Computed values

formula; space group; case; method; remark; result
Cs2IrF6; Fm-3m; neutral F interstitial, 36-atom cell; PBEsol; -; "average DOS within approximately ±0.4 eV of the Fermi level 0.544 states/eV per atom; spin polarization near EF -65.09 %; cell spin magnetic moment 5 Bohr magnetons; largest on-site spin moment 0.651 Bohr magnetons"
Sb3AsS6; -; Te substituting for S (site 4 of 6) in a sheet, 1 in 18; LDA; -; VBM depth below vacuum 5.46 eV
MgZrNi2; Amm2; -; r²SCAN; -; "length of lattice vector a 3.920 Å; b lattice parameter 3.408 Å; lattice parameter c 9.479 Å; density 6.107 g/cc; average distance from each atom to its closest neighbor 2.530 Å; shortest nearest-neighbor distance 2.400 Å"
SnGeSb4Te8; Pm; -; SevenNet-l3i5+D3(BJ) (machine-learned potential); -; lowest optical phonon frequency at Γ (imaginary shown as negative) 37.28 cm⁻¹
spinel CdRh2O4; -; neutral rhodium-on-cadmium antisite defect, 28-atom cell; r²SCAN; -; "average outward movement of the atoms coordinating the defect site -0.037 Å; maximum displacement of a host atom from its unrelaxed position 0.038 Å"
Mg3Y3PtPd2; P31m; neutral Y vacancy, 54-atom cell, from the pure elements; HSE06; doubtful: it includes the strain energy of another functional's geometry; E_f 2.64 eV
MgI2; P3m1; sheet, 1 layer; HSEsol; -; CBM effective mass 0.37 m0
InAsP2Se6; P2_1; -; HSE06; -; ΔHf -0.16 eV atom⁻¹
PdSe6I2; -; As substituting for Se (site 2 of 3) in a sheet, 1 in 24; HSE06+D3(BJ); -; electron affinity χ 4.71 eV
L12 TaRh3; -; tin dopant on a rhodium site, 1 in 24; r²SCAN; -; ΔE_sub 0.56 eV
PbSn3S4; Pm; neutral Pb interstitial, 32-atom cell; r2SCAN+rVV10; -; maximum displacement of a host atom from its unrelaxed position 1.102 Å
K3Ta2NbO9; Cmmm; neutral vacancy on the oxygen sublattice (site 2 of 4), 30-atom cell; r²SCAN; -; "average outward movement of the atoms coordinating the defect site 0.057 Å; maximum displacement of a host atom from its unrelaxed position 0.073 Å"